With DFT (PBEsol), we obtain for CaAl₂C₂ (P3̄m1) a formation energy of -0.25 eV/atom.
With DFT (PBEsol), we obtain for MgPt₃In₂ (P3̄m1) a formation energy of -0.56 eV/atom.
With DFT (PBEsol), we obtain for Zr₂SSeTe₂ (Imm2) a formation energy of -0.99 eV/atom.
Calculations on BaMgGa3 (I-4m2) with AM05 yield a formation energy of -0.40 eV/atom.